Computed values

Crystal; Space group; Case; Theory; Result
monoclinic MoO6Sr3; P2_1/c, monoclinic; -; r2SCAN; highest principal lattice thermal conductivity (LTC) at room temperature from an r2SCAN phonon BTE calculation 1.79 W/(m K)
zircon-type YAsO4; I41/amd; temperature: 300; r2SCAN; "highest principal lattice thermal conductivity (LTC) at room temperature from an r2SCAN phonon BTE calculation 17.91 W/(m K); Tr(κL)/3 of the isotopically pure material at room temperature (BTE, r2SCAN functional) 13.40 W/(m K); four-phonon scattering fraction for heat-carrying modes at room temperature from the Boltzmann transport equation with r2SCAN 5.7 %; phonon mean-free-path at a normalised accumulated thermal conductivity of 0.5 at room temperature (Peierls–Boltzmann equation, r²SCAN) 36.9 nm; r2SCAN-BTE κl ∥ a at room temperature 11.12 W/(m K); component of the lattice thermal conductivity tensor along b at room temperature (DFT-r2SCAN, BTE) 11.12 W/(m K)"